DFT results

crystal & space group & system & theory & result \\
\hline
Ag2GeSTe2 & Cmc21 & (010) surface, 3.6 Å film & HSE12s & electron affinity χ 3.5 eV \\
Cs2TeCl4I2 & I4/mmm & (101) surface, 6.3 Å film & DFT (r2SCAN) & E$_{vac}$ − E$_{VBM}$ 6.0 eV \\